Computed values

Formula	Space group	Case	Method	Remark	Result	expt.
Al<sub>2</sub>NiCo	P2/m	-	optB88-vdW	-	D(E) averaged from about 0.4 eV below to about 0.4 eV above E<sub>F</sub> 0.742 states/eV per atom; spin polarisation near the Fermi level -22.94 %; max. atomic spin moment m<sub>s</sub> 0.505 μB	-
AlB2-type YB<sub>2</sub>	P6/mmm	Vac<sub>B</sub>[0] defect, under -1% of biaxial strain in the (0001) plane, 36-atom cell	r²SCAN	-	D(E) averaged from about 0.4 eV below to about 0.4 eV above E<sub>F</sub> 0.321 states/eV per atom	-
Co<sub>2</sub>NbScSb<sub>2</sub>	R3m	(11-20) slab, 6.3 Å film	DFT-LDA	-	mean NN distance 2.458 Å; slab thickness d between the centres of the outermost atoms 4.516 Å; minimum distance between any two atoms 2.338 Å	-
NiCoB<sub>2</sub>	C2/m	-	GGA-PBEsol	-	lattice parameter along the a axis 7.217 Å; cell length b 2.867 Å; lattice parameter c 5.960 Å	-
α-GeTe	R3m	(11-20) surface, 10.5 Å film	GGA-PBE	-	electron affinity 4.20 eV	GeTe (R3m): electron affinity = 4.2 eV (2e+20 carriers per cm³, from Al-Al2O3-GeTe junction, tunnelling)
PtCrSb2	P-3m1	(10-10) surface, 10.7 Å film	GGA-PBEsol	-	mean NN distance 2.694 Å; slab thickness d between the centres of the outermost atoms 9.347 Å; minimum distance between any two atoms 2.661 Å	-
L12 Ni<sub>3</sub>Pd	Pm-3m	-	GGA-PBE	-	lattice parameter along the a axis 3.644 Å; volumetric mass density 9.694 g/cm3; mean NN distance 2.577 Å; minimum distance between any two atoms 2.577 Å	-
InTe	R3m	2D form, 1 layer	DFT-LDA	-	energy of cleavage 0.17 J/m2	-
VAlZr<sub>6</sub>Hf<sub>4</sub>N<sub>12</sub>	C2	-	GGA-PBEsol	-	average distance from V to its 6 nearest neighbors 2.198 Å; average distance from Al to its 6 nearest neighbors 2.112 Å	-
breithauptite (NiSb)	-	(10-10) slab, 10.3 Å film	GGA-PBE	-	surface energy σ 0.79 J/m2	-
half-Heusler SnAuSc	F-43m	-	r²SCAN	-	lattice parameter along the a axis 6.464 Å	a = 6.422 Å (MgAgAs type, X-ray powder diffraction)
Sn<sub>4</sub>S<sub>5</sub>Se<sub>3</sub>	Cm	-	SevenNet-l3i5 (machine-learned potential)	-	atomic volume 26.0 Å3/atom	-
fcc Au	-	(110) slab, 7.2 Å film	PBEsol+D3(BJ)	-	computed band gap E<sub>g</sub> 0.00 eV	bulk Au (Fm-3m): band gap = 0 eV (a metal, no gap)
AgLi<sub>4</sub>Cl<sub>5</sub>	I4/mmm	-	GGA-PBE	-	bulk elastic modulus 32 GPa	-
Ti<sub>3</sub>HfN<sub>4</sub>	R-3m	Pb<sub>Ti</sub> defect (site 2 of 2), 1 in 12	GGA-PBEsol	-	lattice parameter along the a axis 3.089 Å; lattice parameter c 29.91 Å; average nearest-neighbor distance at the 6-coordinate dopant site 2.338 Å; volume change per atom 4.667 %	-
GaAl5As6	Pmm2	Se substituting for As (site 3 of 4), 16.7% Se	PW91	-	computed widest band gap in the vicinity of the Fermi level 0.910 eV; computed energy gap between occupied and unoccupied states 0.000 eV	-
Al<sub>2</sub>MgH<sub>8</sub>	-	Pb<sub>Al</sub> defect in a sheet, 1 in 8	GGA-PBEsol	doubtful	work function 4.28 eV	-
CdZnO2	R3m	(11-20) surface, 5.1 Å film	r²SCAN	-	electron affinity 4.42 eV	-
SnGeSSe	R3m	(11-20) slab, 6.0 Å film	GGA-PBE	-	ionization potential (IP) 4.82 eV	-
α-Cr<sub>2</sub>O<sub>3</sub>	-	-	PBEsol+U	-	max. atomic spin moment m<sub>s</sub> 2.847 μB	ordered moment = 2.76 μB (corundum, for Cr, extrapolated to 0 K)
PtAg3Cu4	R3m	(11-20) surface, 6.8 Å film	GGA-PBEsol	-	surface energy σ 1.48 J/m2	-
Sn<sub>2</sub>ZrS<sub>5</sub>Se	P3m1	As<sub>S</sub> defect (site 2 of 5), 5% As	PBE+D3(BJ)	doubtful: the moment doesn't fit the electron count, so bands are partly filled on this k-mesh	computed widest band gap in the vicinity of the Fermi level 0.310 eV; computed energy gap between occupied and unoccupied states 0.000 eV	-
Al<sub>3</sub>GaO<sub>6</sub>	R3	Al<sub>Ga</sub>[0] defect, 40-atom cell, from the pure elements	DFT-LDA	doubtful: it includes the strain energy of another functional's geometry	energy of formation -2.95 eV	-
CsCl-type PdMg	Pm-3m	(110) slab, 9.0 Å film	LDA (VWN)	doubtful: it includes the strain energy of another functional's geometry	surface energy σ 1.35 J/m2	-